NbN [P-6m2], fluorine in an interstitial position, 1 bar F2 atmosphere, in the absence of compound formation
functional: r2SCAN+rVV10 on rescaled r2SCAN geometries
remark: not checked against measurements
log10 of the solubility in F atoms per host atom (100 °C): -10.5
log10 of the solubility in F atoms per host atom (400 °C): -8.1
log10 of the solubility in F atoms per host atom (800 °C): -7.0

Os [P63/mmc], F bound to a monovacancy, vacancies in thermal equilibrium, F2 partial pressure of 1 bar, neglecting compound formation
functional: r2SCAN+rVV10 on rescaled r2SCAN geometries
remark: not checked against measurements
log10 of the solubility in F atoms per host atom (100 °C): -44.5
log10 of the solubility in F atoms per host atom (400 °C): -26.4
log10 of the solubility in F atoms per host atom (800 °C): -18.0

Nb [Im-3m], fluorine in an interstitial position, 1 bar F2 atmosphere, in the absence of compound formation
functional: r2SCAN+rVV10 on rescaled r2SCAN geometries
remark: not checked against measurements; beyond the dilute limit, so only a formal value
log10 of the solubility in F atoms per host atom (100 °C): 28.5
log10 of the solubility in F atoms per host atom (400 °C): 14.2
log10 of the solubility in F atoms per host atom (800 °C): 7.7

WC [P-6m2], fluorine in an interstitial position, in 1 bar HF + 1 bar H2, provided no compound precipitates
functional: r2SCAN meta-GGA
remark: not checked against measurements
log10 of the solubility in F atoms per host atom (100 °C): -74.5
log10 of the solubility in F atoms per host atom (400 °C): -43.8
log10 of the solubility in F atoms per host atom (800 °C): -29.5

NbB2 [P6/mmm], fluorine in an interstitial position, in 1 bar HF + 1 bar H2, provided no compound precipitates
functional: RPBE on rescaled r2SCAN geometries
remark: not checked against measurements; the real crystal is probably full of vacancies, unlike this ideal one
log10 of the solubility in F atoms per host atom (100 °C): -92.1
log10 of the solubility in F atoms per host atom (400 °C): -53.3
log10 of the solubility in F atoms per host atom (800 °C): -35.2

MoP [P-6m2], interstitial F, under 1 bar of F2, if no compound forms
functional: RPBE on rescaled r2SCAN geometries
remark: not checked against measurements
log10 of the solubility in F atoms per host atom (100 °C): -23.9
log10 of the solubility in F atoms per host atom (400 °C): -15.5
log10 of the solubility in F atoms per host atom (800 °C): -11.5

Ni2Al3 [P-3m1], interstitial F, under 1 bar each of HF and H2, if no compound forms
functional: r2SCAN+rVV10 on rescaled r2SCAN geometries
remark: not checked against measurements
log10 of the solubility in F atoms per host atom (100 °C): -5.3
log10 of the solubility in F atoms per host atom (400 °C): -4.8
log10 of the solubility in F atoms per host atom (800 °C): -4.5